| formula | space group | system | theory | remark | calculated energy band gap [eV] | measured |
|---|---|---|---|---|---|---|
| triclinic Cr3VSe5S | P1, #1 | - | HISS | - | 0.8 | - |
| triclinic Cd2ZnS2Se | P1, #1 | - | DFT (PBEsol) | - | 0.5 | - |
| rhombohedral PdZr2N | R-3m, #166 | lattice fixed to that of Ti2PdN | HSE12+SOC | - | 0.0 | - |
| AuCuSi | F-43m | - | HSE06 hybrid DFT | - | 0.0 | - |
| tetragonal Al3PSb2 | I-4m2, #119 | under biaxial strain of -1% in the (110) plane | r²SCANh | - | 1.6 | - |
| ZrO2 | P42/nmc | +1.5% shear strain between [100] and [001] | r2SCAN meta-GGA | - | 4.6 | unstrained ZrO2 (tetragonal, P42/nmc): band gap = 5.8 eV |
| triclinic InLu3O4F4 | P1, #1 | - | HSE06 hybrid DFT | - | 4.7 | - |
| α-TeO2 | P41212 | -3% biaxial strain in the (110) plane | HISS | - | 4.6 | unstrained TeO2 (P41212): optical gap = 3.5 eV |
| TlPF6 | R-3m | - | HSE06 hybrid DFT | - | 7.3 | - |
| tetragonal AlCu2Ni2 | I4/mmm, #139 | - | HSE06 hybrid DFT | doubtful: it relaxed to a cell whose proportions differ from the given one's by over 8% | 0.0 | - |
| tetragonal Mo5Nb2Ta | I4/mmm, #139 | - | HSE12+SOC | - | 0.0 | - |
| SnI2 | R-3m | - | DSH | - | 2.7 | SnI2 (C2/m): band gap = 2.4 eV |